When a (001) slab of HfTaC2 (#129) (slab: large) is calculated with learned potential, on a structure that it relaxed and DFT didn't, the MLIP adsorption energy of H (MLIP-relaxed structure, no DFT relaxation) is 0.21 eV.
When a (111) slab of CaF2-type nickel disilicide (slab: large) is calculated with learned potential, on a structure that it relaxed and DFT didn't, the MLIP adsorption energy of H (MLIP-relaxed structure, no DFT relaxation) is -0.29 eV, the E_ads of CO (MLIP energy and geometry, no DFT relaxation) is -0.10 eV and the adsorption energy difference (H minus CO) from a machine-learning interatomic potential at its own optimized geometry without DFT reoptimization is -0.19 eV.
We ran learned potential, on a structure that it relaxed and DFT didn't on the (111) surface of TaCoIr2 (P4/mmm) and found that its MLIP adsorption energy of H (MLIP-relaxed structure, no DFT relaxation) is -0.73 eV.
We ran learned potential, on a structure that it relaxed and DFT didn't on a (010) slab of Nb4O5 (#65) (slab: large) and found that its MLIP adsorption energy of H (MLIP-relaxed structure, no DFT relaxation) is 0.31 eV.
We ran learned potential, on a structure that it relaxed and DFT didn't on a (101) slab of Ir3PtSn4 (#14) (slab: large) and found that its MLIP adsorption energy of H (MLIP-relaxed structure, no DFT relaxation) is -0.78 eV, its MLIP adsorption energy of S (MLIP-relaxed structure, no DFT relaxation) is -1.03 eV and its ΔΔE_ads(H − S) with both relaxation and energies from a machine-learning interatomic potential and no DFT relaxation is 0.25 eV.
When a (001) slab of PbPt4Te3 (#6) is calculated with learned potential, on a structure that it relaxed and DFT didn't, the MLIP adsorption energy of H (MLIP-relaxed structure, no DFT relaxation) is 0.22 eV.
When the (10-11) surface of TiVTe2 (P-3m1) (slab: large) is calculated with learned potential, on a structure that it relaxed and DFT didn't, the MLIP adsorption energy of H (MLIP-relaxed structure, no DFT relaxation) is -0.33 eV.
We ran learned potential, on a structure that it relaxed and DFT didn't on a (10-14) slab of ScHfC2 (#166) (slab: large) and found that its MLIP adsorption energy of H (MLIP-relaxed structure, no DFT relaxation) is -1.35 eV, its MLIP adsorption energy of S (MLIP-relaxed structure, no DFT relaxation) is -1.86 eV and its ΔΔE_ads(H − S) with both relaxation and energies from a machine-learning interatomic potential and no DFT relaxation is 0.51 eV.
We ran learned potential, on a structure that it relaxed and DFT didn't on a (001) slab of WFe42Ge13As2 (#107) (slab: large) and found that its MLIP adsorption energy of H (MLIP-relaxed structure, no DFT relaxation) is -0.09 eV, its MLIP adsorption energy of S (MLIP-relaxed structure, no DFT relaxation) is -0.11 eV and its ΔΔE_ads(H − S) with both relaxation and energies from a machine-learning interatomic potential and no DFT relaxation is 0.02 eV.
We ran learned potential, on a structure that it relaxed and DFT didn't on a (031) slab of OsPd8Au3Sn12 (#10) and found that its MLIP adsorption energy of H (MLIP-relaxed structure, no DFT relaxation) is -0.35 eV, its MLIP adsorption energy of S (MLIP-relaxed structure, no DFT relaxation) is -0.66 eV and its ΔΔE_ads(H − S) with both relaxation and energies from a machine-learning interatomic potential and no DFT relaxation is 0.31 eV.
We ran learned potential, on a structure that it relaxed and DFT didn't on the (10-10) surface of MgTa5N6 (P63/mmc) (slab: large) and found that its MLIP adsorption energy of H (MLIP-relaxed structure, no DFT relaxation) is -1.21 eV, its MLIP adsorption energy of S (MLIP-relaxed structure, no DFT relaxation) is -4.13 eV and its ΔΔE_ads(H − S) with both relaxation and energies from a machine-learning interatomic potential and no DFT relaxation is 2.92 eV.
When a (001) slab of NiPt4Te4 (#10) is calculated with learned potential, on a structure that it relaxed and DFT didn't, the MLIP adsorption energy of H (MLIP-relaxed structure, no DFT relaxation) is -0.61 eV.
When a (0001) slab of Co2Ge3 (#164) (slab: large) is calculated with learned potential, on a structure that it relaxed and DFT didn't, the MLIP adsorption energy of H (MLIP-relaxed structure, no DFT relaxation) is -0.09 eV, the MLIP adsorption energy of S (MLIP-relaxed structure, no DFT relaxation) is -0.95 eV and the ΔΔE_ads(H − S) with both relaxation and energies from a machine-learning interatomic potential and no DFT relaxation is 0.86 eV.
When a (100) slab of Sc3Ga5O12 (#11) is calculated with learned potential, on a structure that it relaxed and DFT didn't, the MLIP adsorption energy of H (MLIP-relaxed structure, no DFT relaxation) is 2.30 eV.
When the (111) surface of Fe3Se4 (Fd-3m) (slab: large) is calculated with learned potential, on a structure that it relaxed and DFT didn't, the MLIP adsorption energy of H (MLIP-relaxed structure, no DFT relaxation) is -0.30 eV.
When the (0001) surface of NiZrTe2 (P-3m1) (slab: large) is calculated with learned potential, on a structure that it relaxed and DFT didn't, the MLIP adsorption energy of H (MLIP-relaxed structure, no DFT relaxation) is 0.41 eV, the E_ads of OH (MLIP energy and geometry, no DFT relaxation) is -0.06 eV and the adsorption energy difference (H minus OH) from a machine-learning interatomic potential at its own optimized geometry without DFT reoptimization is 0.47 eV.
We ran learned potential, on a structure that it relaxed and DFT didn't on a (001) slab of CaZr2ON2 (#129) (slab: large) and found that its MLIP adsorption energy of H (MLIP-relaxed structure, no DFT relaxation) is -0.28 eV.
We ran learned potential, on a structure that it relaxed and DFT didn't on a (010) slab of ScAu2Ga (#63) (slab: large) and found that its MLIP adsorption energy of H (MLIP-relaxed structure, no DFT relaxation) is -0.25 eV, its MLIP adsorption energy of S (MLIP-relaxed structure, no DFT relaxation) is -1.35 eV and its ΔΔE_ads(H − S) with both relaxation and energies from a machine-learning interatomic potential and no DFT relaxation is 1.11 eV.
We ran learned potential, on a structure that it relaxed and DFT didn't on a (110) slab of Mn3CoAs3 (#62) (slab: large) and found that its MLIP adsorption energy of H (MLIP-relaxed structure, no DFT relaxation) is -0.47 eV, its MLIP adsorption energy of S (MLIP-relaxed structure, no DFT relaxation) is -1.64 eV and its ΔΔE_ads(H − S) with both relaxation and energies from a machine-learning interatomic potential and no DFT relaxation is 1.18 eV.
We ran learned potential, on a structure that it relaxed and DFT didn't on a (001) slab of Ru3Al2Si2 (#139) and found that its MLIP adsorption energy of H (MLIP-relaxed structure, no DFT relaxation) is -0.46 eV, its E_ads of CO (MLIP energy and geometry, no DFT relaxation) is -1.72 eV and its adsorption energy difference (H minus CO) from a machine-learning interatomic potential at its own optimized geometry without DFT reoptimization is 1.26 eV.
When a (101) slab of Ag2Al2Te3Se (#5) is calculated with learned potential, on a structure that it relaxed and DFT didn't, the MLIP adsorption energy of H (MLIP-relaxed structure, no DFT relaxation) is 0.30 eV, the E_ads of NH3 (MLIP energy and geometry, no DFT relaxation) is -1.73 eV and the adsorption energy difference (H minus NH3) from a machine-learning interatomic potential at its own optimized geometry without DFT reoptimization is 2.03 eV.
When a (001) slab of Ni4Zn3Te (#129) (slab: large) is calculated with learned potential, on a structure that it relaxed and DFT didn't, the MLIP adsorption energy of H (MLIP-relaxed structure, no DFT relaxation) is 0.08 eV, the E_ads of OOH (MLIP energy and geometry, no DFT relaxation) is 5.01 eV and the adsorption energy difference (H minus OOH) from a machine-learning interatomic potential at its own optimized geometry without DFT reoptimization is -4.93 eV.
We ran learned potential, on a structure that it relaxed and DFT didn't on a (001) slab of Ca3LaFe8As8 (#123) (slab: large) and found that its MLIP adsorption energy of H (MLIP-relaxed structure, no DFT relaxation) is 0.41 eV, its E_ads of CO (MLIP energy and geometry, no DFT relaxation) is -0.40 eV and its adsorption energy difference (H minus CO) from a machine-learning interatomic potential at its own optimized geometry without DFT reoptimization is 0.81 eV.
When the (001) surface of Mo16Ga5Al7B16 (Cmm2) (slab: large) is calculated with learned potential, on a structure that it relaxed and DFT didn't, the MLIP adsorption energy of H (MLIP-relaxed structure, no DFT relaxation) is -0.40 eV, the MLIP adsorption energy of C (MLIP-relaxed structure, no DFT relaxation) is 2.54 eV, the MLIP adsorption energy of O (MLIP-relaxed structure, no DFT relaxation) is 0.10 eV and the E_ads of CO (MLIP energy and geometry, no DFT relaxation) is -0.26 eV.
When a (10-11) slab of epsilon-tantalum mononitride (#189) (slab: large) is calculated with learned potential, on a structure that it relaxed and DFT didn't, the MLIP adsorption energy of H (MLIP-relaxed structure, no DFT relaxation) is -1.01 eV, the MLIP adsorption energy of N (MLIP-relaxed structure, no DFT relaxation) is -1.40 eV and the ΔΔE_ads(H − N) with both relaxation and energies from a machine-learning interatomic potential and no DFT relaxation is 0.39 eV.
We ran learned potential, on a structure that it relaxed and DFT didn't on a (112) slab of Ir2TaGa (#139) and found that its MLIP adsorption energy of H (MLIP-relaxed structure, no DFT relaxation) is -0.45 eV.
We ran learned potential, on a structure that it relaxed and DFT didn't on a (001) slab of NiIrP (#129) (slab: large) and found that its MLIP adsorption energy of H (MLIP-relaxed structure, no DFT relaxation) is -0.52 eV, its MLIP adsorption energy of S (MLIP-relaxed structure, no DFT relaxation) is -2.63 eV and its ΔΔE_ads(H − S) with both relaxation and energies from a machine-learning interatomic potential and no DFT relaxation is 2.10 eV.
When the (111) surface of Ta4FeCo3Ge4 (P-43m) (slab: large) is calculated with learned potential, on a structure that it relaxed and DFT didn't, the MLIP adsorption energy of H (MLIP-relaxed structure, no DFT relaxation) is -1.08 eV, the MLIP adsorption energy of N (MLIP-relaxed structure, no DFT relaxation) is -1.83 eV and the ΔΔE_ads(H − N) with both relaxation and energies from a machine-learning interatomic potential and no DFT relaxation is 0.75 eV.